DFT results

Formula	Symmetry	System	Functional	Remark	Result
β-Si3N4	-	interstitial N, charge -3, atom: N with 3 Si at 1.74 Å, part of the defect	HSE06 ΔSCF on r²SCAN geometries	such values missed their lab check	N 1s core-level binding energy shift relative to the average over N sites in the perfect crystal -2.65 eV
clean TiN(100) slab	-	N atom (bonded to N, and to Ti of the surface) of intact adsorbed N2O, θ = 0.86 nm⁻²	PBEsol ΔSCF on r²SCAN+rVV10 geometries	not checked against measurements; at best metastable, as a reacted form is lower	N 1s core-electron binding energy shift (ΔCEBE) from N-bound N in N2O vapor, vacuum-referenced by adding the adsorbate-free surface's work function -7.80 eV
Si3N4/GaN structure with polar interfaces	-	N atom (bonded to 3 Si at 1.63 to 1.80 Å; 3.8 Å from the defect's centre; 4.1 Å into the amorphous Si3N4 from the interface at the Ga face (0001) of GaN) at an N vacancy (charge -1; 5.5 Å into the amorphous Si3N4 from the interface at the Ga face (0001) of GaN) in a stack	r²SCAN ΔSCF on HSE06 geometries	atoms' shifts narrowly missed their lab check; one small model of the interface; includes a wider rearrangement of the stack; atoms move off their sites; a bond of the stack has broken; includes this model's interface dipole	EB(N 1s) − ⟨EB⟩(N 1s inside defect-free GaN) -1.12 eV
bare Ru(0001)	-	N atom (in C6H18N3Ti; bonded to 2 C and Ti) of the adsorbed product of the step Ti(NMe2)4 → Ti(NMe2)3* + NMe2*, coverage 0.99 per nm²	RPBE ΔSCF on r²SCAN+rVV10 geometries	not checked against measurements; the product may have lower forms; the hole is probably overscreened in this small cell	N 1s binding energy shift with respect to N bound to 2 C and one Ti in gas-phase TDMAT (work function of the adsorbate-free surface added) -0.10 eV
zircon-type HfSiO4	-	pair made of a N-for-O substitution and a N-for-O substitution, charge 0, atom: N with 1 N at 1.53 Å, 1 Si at 1.69 Å and 1 Hf at 2.06 Å, part of the defect	r²SCAN ΔSCF	such values missed their lab check	ΔEB(N 1s) relative to N_O (q = -1) 2.53 eV; initial-state N 1s binding-energy shift with respect to the N_O defect with charge -1 2.42 eV; final-state component of the N 1s CLS (vs. N_O with q = -1) 0.11 eV
junction of amorphous HfO2 and amorphous SiO2 between TiN(001) slabs with its oxygen content raised by 1.7 atoms per square nanometer	-	N atom (bonded to 5 Ti at 2.06 to 2.15 Å; 2.4 Å from the defect's centre; in the electrode's outer plane against the amorphous HfO2) at Al on Hf's site (2.4 Å into the amorphous HfO2 from the electrode's outer plane) in a stack	r²SCAN ΔSCF	atoms' shifts narrowly missed their lab check; one small model of the interface; includes a wider rearrangement of the stack	XPS binding-energy shift of N 1s from the same atom's defect-free value -0.12 eV
amorphous SiO2 with 4.1 OH per nm²	-	N atom (in C4H12N, which has no bond to the surface; bonded to 2 H and 2 C; donating 2 H bonds to O) of reacted HNEt2 (turned into C4H12N (with H from the slab, with no bond to the surface)), coverage 0.69 per nm²	HSE06 ΔSCF on r²SCAN+rVV10 geometries	not checked against measurements; one small patch, and a learned potential made the glass; the surface is metastable, as it has a lower form; other products may be lower	core-level N 1s binding-energy shift (relative to N bonded to H and 2 C in gaseous HNEt2) 2.79 eV
Ge	-	pair made of a substitutional S impurity and a substitutional N impurity, at the measured lattice, charge +1, atom: N with 3 Ge at 1.94 to 1.95 Å, part of the defect	r²SCAN ΔSCF	such values missed their lab check; one k-point can split like atoms by about 0.3 eV	ΔEB(N 1s) relative to N_Ge (q = -1) 0.57 eV; initial-state N 1s binding-energy shift with respect to the N_Ge defect with charge -1 0.47 eV; final-state component of the N 1s CLS (vs. N_Ge with q = -1) 0.10 eV
pristine Mo(110)	-	N atom (bonded to 3 C, and to Mo of the surface; one of 2 alike) of intact adsorbed 1,3-dimethylimidazol-2-ylidene, θ = 0.89 nm⁻²	r²SCAN ΔSCF on r²SCAN+rVV10 geometries	not checked against measurements	core-level N 1s binding-energy shift (relative to N bonded to 3 C in gaseous IMe, after adding the adsorbate-free surface's work function) -1.08 eV; initial-state part of the N 1s shift (relative to N bonded to 3 C in gaseous IMe, after adding the adsorbate-free surface's work function) 1.77 eV; final-state (screening) part of the N 1s shift (relative to N bonded to 3 C in gaseous IMe, after adding the adsorbate-free surface's work function) -2.85 eV
c-BN	-	pair made of an interstitial H atom and an interstitial H atom, charge 0, atom: N with 1 H at 0.99 Å and 3 B at 1.54 Å, 1.0 Å from the defect	PBEsol ΔSCF on r²SCAN geometries	such values missed their lab check	N 1s binding energy shift with respect to the pristine bulk 0.28 eV
AlN	-	Re-for-Al substitution, charge 0, atom: N with 4 Al at 1.91 to 1.95 Å and 1 Re at 2.58 Å, 2.6 Å from the defect	HSE06 ΔSCF on r²SCAN geometries	such values missed their lab check	N 1s binding energy shift with respect to the pristine bulk 0.47 eV
hydroxylated (001) face of anatase-phase TiO2 bearing 4.7 terminal OH groups per square nanometer	-	N atom (in C6H6N; bonded to H and C, and to Ti of the surface) of the adsorbed product of the step OH* + aniline → NHPh* + H2O, θ = 0.78 nm⁻²	r²SCAN ΔSCF on r²SCAN+rVV10 geometries	not checked against measurements; the real surface's full reconstruction is left out; the product may have lower forms	N 1s binding energy shift relative to N bonded to 2 H and C in gas-phase aniline -2.31 eV; initial-state part of the N 1s shift (relative to N bonded to 2 H and C in gaseous aniline) 0.20 eV; final-state (screening) part of the N 1s shift (relative to N bonded to 2 H and C in gaseous aniline) -2.51 eV
pristine Al(111)	-	N atom (bonded to 2 C and Hf, and to Al of the surface; one of 2 alike) of intact adsorbed Hf(NMe2)4, θ = 0.91 nm⁻²	r²SCAN ΔSCF on r²SCAN+rVV10 geometries	not checked against measurements	N 1s XPS chemical shift vs. N bonded to 2 C and Hf in tetrakis(dimethylamido)hafnium vapor with the work function of the adsorbate-free surface added -0.14 eV; ΔBE_initial(N 1s) vs. N bonded to 2 C and Hf in Hf(NMe2)4(g), with Φ of the adsorbate-free surface added 1.80 eV; final-state (screening) part of the N 1s shift (relative to N bonded to 2 C and Hf in gaseous Hf(NMe2)4, after adding the adsorbate-free surface's work function) -1.94 eV
Si3N4 on the polar faces of Al0.25Ga0.75N	-	N atom (bonded to 3 Si at 1.61 to 1.72 Å; 3.4 Å from the defect's centre; 5.6 Å into the amorphous Si3N4 from the interface at the N face (000-1) of Al0.25Ga0.75N) at an N vacancy (charge -1; 3.4 Å into the amorphous Si3N4 from the interface at the metal face (0001) of Al0.25Ga0.75N) in a stack	HSE06 ΔSCF	atoms' shifts narrowly missed their lab check; one small model of the interface	XPS binding-energy shift of N 1s from the same atom's defect-free value -0.89 eV
fluorinated (-111) surface of monoclinic HfO2 with 18.3 F atoms per nm²	-	N atom (bonded to 2 C, and to Hf of the surface) of intact adsorbed pyridine, θ = 0.76 nm⁻²	r²SCAN ΔSCF on r²SCAN+rVV10 geometries	not checked against measurements; the surface is metastable, as it has a lower form; a bond of the surface opens	core-level N 1s binding-energy shift (relative to N bonded to 2 C in gaseous pyridine) 1.46 eV; initial-state part of the N 1s shift (relative to N bonded to 2 C in gaseous pyridine) 2.90 eV; final-state (screening) part of the N 1s shift (relative to N bonded to 2 C in gaseous pyridine) -1.44 eV
bare CoSi2(111) slab whose topmost trilayer is Si–Co–Si	-	N atom (bonded to 2 C and Hf, and to Si of the surface; one of 3 alike) of intact adsorbed Hf(NEtMe)4, θ = 0.91 nm⁻²	r²SCAN ΔSCF on r²SCAN+rVV10 geometries	not checked against measurements	core-level N 1s binding-energy shift (relative to N bonded to 2 C and Hf in gaseous Hf(NEtMe)4, after adding the adsorbate-free surface's work function) 1.38 eV; initial-state part of the N 1s shift (relative to N bonded to 2 C and Hf in gaseous Hf(NEtMe)4, after adding the adsorbate-free surface's work function) 3.44 eV; final-state (screening) part of the N 1s shift (relative to N bonded to 2 C and Hf in gaseous Hf(NEtMe)4, after adding the adsorbate-free surface's work function) -2.06 eV
Si0.5Ge0.5(100)-(2×1), with one H on each dimer atom	-	N atom (in C6H18N3Sn; bonded to 2 C and Sn; one of 3 alike) of reacted Sn(NMe2)4 (split into C6H18N3Sn (on Ge) and C2H6N (on Si)), coverage 0.82 per nm²	PBEsol ΔSCF on r²SCAN+rVV10 geometries	not checked against measurements; one random arrangement of the alloy; other products may be lower	N 1s core-level shift relative to N bonded to 2 C and Sn in gas-phase Sn(NMe2)4 -1.11 eV
bare Rh(111)	-	N atom (bonded to 2 C and Sn; one of 2 alike) of intact adsorbed Sn(NMe2)4, coverage 1.01 per nm²	r²SCAN ΔSCF on r²SCAN+rVV10 geometries	not checked against measurements; partly dissociated, with a bond stretched by over 18%; at best metastable, as a reacted form is lower	N 1s core-level shift (CLS) from N bonded to 2 C and one Sn in the isolated Sn(NMe2)4 molecule, aligned to the vacuum level by adding the adsorbate-free slab's work function -1.09 eV; initial-state effect on the N 1s XPS shift from N bound to 2 C and Sn in the free Sn(NMe2)4 molecule, vacuum-referenced by adding the adsorbate-free surface's work function 0.89 eV; final-state (screening) part of the N 1s shift (relative to N bonded to 2 C and Sn in gaseous Sn(NMe2)4, after adding the adsorbate-free surface's work function) -1.98 eV
Si2N2O	Cmc21	Sb on Si's site, charge -1, atom: N with 2 Si at 1.68 to 1.70 Å and 1 Sb at 2.07 Å, 2.1 Å from the defect	r²SCAN ΔSCF	such values missed their lab check	N 1s binding energy shift with respect to the pristine bulk -1.40 eV; initial-state term of ΔEB(N 1s) (defective minus perfect crystal) -0.92 eV; screening contribution to the N 1s binding-energy shift with respect to the pristine crystal -0.48 eV
Si3N4/Si(001)	-	N atom (bonded to 3 Si at 1.69 to 1.85 Å; 3.3 Å from the defect's centre; 2.0 Å into the amorphous Si3N4 from the interface) at interstitial H (charge -1; 1.1 Å into the amorphous Si3N4 from the interface) in a stack	r²SCAN ΔSCF on HSE06 geometries	atoms' shifts narrowly missed their lab check; one small model of the interface	XPS binding-energy shift of N 1s from the same atom's defect-free value -0.95 eV
Si	-	pair made of a substitutional N impurity and a substitutional Al impurity, charge 0, atom: N with 3 Si at 1.97 Å and 1 Al at 2.12 Å, part of the defect	HSE06 ΔSCF on r²SCAN geometries	such values missed their lab check; one k-point can split like atoms by about 0.3 eV	ΔEB(N 1s) relative to N_Si (q = -1) 1.64 eV
pristine Cu(111)	-	N atom (bonded to N and C, and to Cu of the surface) of intact adsorbed benzotriazole, θ = 1.14 nm⁻²	PBEsol ΔSCF on r²SCAN+rVV10 geometries	not checked against measurements	core-level N 1s binding-energy shift (relative to N bonded to N and C in gaseous benzotriazole, after adding the adsorbate-free surface's work function) -0.78 eV
orthorhombic Hf0.5Zr0.5O2 between TiN(111) electrodes with 5.6 more O per nm²	-	N atom (bonded to 4 Ti at 1.85 to 2.43 Å; 2.2 Å from the defect's centre; 0.4 Å into the electrode from the electrode's outer plane that the polarization points towards) at interstitial O (2.6 Å into the electrode from the electrode's outer plane that the polarization points towards) in a stack	PBEsol ΔSCF on r²SCAN geometries	atoms' shifts narrowly missed their lab check; one small model of the interface; the oxide has a head-to-head domain wall	XPS binding-energy shift of N 1s from the same atom's defect-free value -1.28 eV; N 1s core-level shift in the initial-state approximation, with respect to the same atom in the absence of the defect -1.03 eV; core-hole screening contribution to the N 1s shift with respect to the same atom in the absence of the defect -0.25 eV
GaN(0001) with an overlayer of HfO2	-	N atom (bonded to 3 Ga at 1.95 to 1.97 Å and 1 Hf at 2.29 Å; 0.9 Å into the GaN from the interface at the N face (000-1) of GaN) in a stack	HSE06 ΔSCF	atoms' shifts narrowly missed their lab check; one small model of the interface	N 1s chemical shift from the average binding energy in the bulk-like region of the GaN -0.34 eV